Calculated properties

BaNbF₇ (P2₁/m)
functional: r2SCAN meta-GGA
highest polar LO phonon frequency: 671 1/cm

strontium copper oxide SrCu$_{3}$O$_{4}$ (Cmmm, #65), temperature: 300 K
functional: r2SCAN meta-GGA
κ-weighted median phonon group velocity for transport along the most conductive direction: 2.8 km s⁻¹
median relaxation time τ of the heat carriers in the direction of maximum thermal conductivity: 3.1 ps

Cu$_{2}$CdSiTeSe$_{3}$ (Cm, #8)
functional: r2SCAN meta-GGA
vibrational free energy F$_{vib}$ at T = 50 K: 28 meV atom⁻¹
vibrational free energy F$_{vib}$ at T = 100 K: 22 meV atom⁻¹
vibrational free energy F$_{vib}$ at T = 200 K: -1 meV atom⁻¹
vibrational free energy F$_{vib}$ at T = 298 K: -35 meV atom⁻¹
vibrational free energy F$_{vib}$ at T = 600 K: -183 meV atom⁻¹
vibrational free energy F$_{vib}$ at T = 1000 K: -439 meV atom⁻¹

pirquitasite (silver zinc tin sulfide) (I-4, #82)
functional: r2SCAN meta-GGA
ε(0): 9.6